{"compound": "ZrTiAs", "space_group": "I4/mmm", "system": "(100) surface, 3.7 Å film", "method": "r²SCAN", "surface energy per unit area [J/m^2]": 1.99}
{"compound": "tetragonal ordered Ti₅Zn₄Al₀.₅Ga₀.₅", "space_group": "I4/mmm", "method": "PET-OMat-S (machine-learned potential)", "enthalpy of formation [eV/atom]": -0.25}
{"compound": "tetragonal ordered PdGe₀.₅Si₀.₅", "space_group": "P4mm", "method": "r²SCAN", "volume [A^3/atom]": 15.0}
{"compound": "trigonal Zr₂TiMo₃N₆", "space_group": "P312", "system": "C substitutional on N, 1 in 18", "method": "GGA-PBEsol", "substitutional energy [eV]": 1.80}
{"compound": "monoclinic CaInO₂Cl", "space_group": "C2/m", "method": "DFT-LDA", "theoretical band-gap energy [eV]": 2.71}
{"compound": "NbCrN", "space_group": "P4/nmm", "method": "GGA-PBEsol", "theoretical band-gap energy [eV]": 0.00}
{"compound": "ZrZn3", "space_group": "P63/mmc", "system": "(0001) surface, 8.6 Å film", "method": "HISS", "theoretical band-gap energy [eV]": 0.00}
{"compound": "orthorhombic ordered Sr₂Ta₀.₅Nb₁.₅O₇", "space_group": "Amm2", "method": "HSE", "remark": "doubtful: it includes the strain energy of another functional's geometry", "enthalpy of mixing ΔH_mix from the Cmcm end members Sr₂Ta₂O₇ and Sr₂Nb₂O₇ [meV atom⁻¹]": -0.883}
{"compound": "monoclinic KFeAgF₆", "space_group": "C2", "method": "r²SCAN", "remark": "doubtful", "directional harmonic mean hole mass ⟨1/m_h*⟩⁻¹ [mₑ]": 7.234}
{"compound": "tetragonal BaPt₂As₂", "space_group": "I4/mmm", "method": "GGA-PBEsol", "theoretical band-gap energy [eV]": 0.00}
{"compound": "tetragonal BaAgAl₃", "space_group": "I4mm", "system": "neutral Al vacancy (4-fold site), 25-atom cell", "method": "HSE", "D(E) averaged from about 0.4 eV below to about 0.4 eV above E_F [states/eV per atom]": 0.341}
{"compound": "rhombohedral LaGaO3", "space_group": "R-3c", "system": "Nd substituting for La, 12.5% Nd", "method": "DD-RSH-CAM", "theoretical energy gap between occupied and unoccupied states [eV]": 6.841, "net spin magnetic moment per cell [Bohr magnetons]": 3, "highest spin moment of any atom [Bohr magnetons]": 2.928}
{"compound": "zinc blende LiBr", "system": "S substitutional on Br, 1 in 27", "method": "DFT-LDA", "net spin magnetic moment per cell [Bohr magnetons]": 1, "highest spin moment of any atom [Bohr magnetons]": 0.734}
{"compound": "HfZr2Rh2NiAl3", "space_group": "Amm2", "system": "(010) surface, 12.1 Å film", "method": "MACE-MPA-0 (machine-learned potential)", "surface energy per unit area [J/m^2]": 1.83}
{"compound": "ω-Ti", "system": "substitutional Rh dopant (11-fold site), 1 in 36", "method": "r²SCAN", "substitutional energy [eV]": -1.16}
{"compound": "cubic Mg₆In₂N", "space_group": "Fm-3m", "system": "(111) face, 10.2 Å film", "method": "DFT-LDA", "remark": "doubtful: it includes the strain energy of another functional's geometry", "surface energy per unit area [J/m^2]": 0.69}
{"compound": "triclinic Hf₅N₂", "space_group": "P-1", "system": "Ti substitutional on Hf (site 3 of 3), 1 in 20", "method": "GGA-PBEsol", "D(E) averaged from about 0.4 eV below to about 0.4 eV above E_F [states/eV per atom]": 0.587}
{"compound": "cubic RhAsS", "space_group": "P2₁3", "system": "(001) face, 8.6 Å film", "method": "HSE", "theoretical lowest direct band-gap energy E_dir [eV]": 0.835}
{"compound": "Y₃Ni₂CuAl₃", "system": "(10-10)-cut slab, about 12 Å thick (on the ordered crystal's own axes), with Sc for the outermost Y", "method": "HSE", "D(E) averaged from about 0.2 eV below to about 0.2 eV above E_F [states/eV per atom]": 0.622}
{"compound": "Zr2In", "space_group": "C2/m", "method": "SOGGA", "theoretical band-gap energy [eV]": 0.00}
{"compound": "orthorhombic Y₅Ge₆", "space_group": "Cmmm", "method": "GGA-PBEsol", "D(E) averaged from about 0.4 eV below to about 0.4 eV above E_F [states/eV per atom]": 0.442}
{"compound": "orthorhombic CaFeO₃", "space_group": "Pnma", "system": "(100) face, 10.5 Å film", "method": "mBEEF", "net magnetic moment μ [μB/atom]": 0.80}
{"compound": "orthorhombic La₃Al₂Ga₂", "space_group": "Immm", "method": "SG4", "D(E) averaged from about 0.4 eV below to about 0.4 eV above E_F [states/eV per atom]": 0.963, "enthalpy of mixing ΔH_mix from the Immm end members La₃Ga₄ and La₃Al₄ [meV atom⁻¹]": 0.382}
{"compound": "tetragonal SrMgZnGa₂", "space_group": "I-4m2", "system": "(100) face, 4.4 Å film", "method": "HSE12s", "remark": "doubtful", "D(E) averaged from about 0.2 eV below to about 0.2 eV above E_F [states/eV per atom]": 0.352}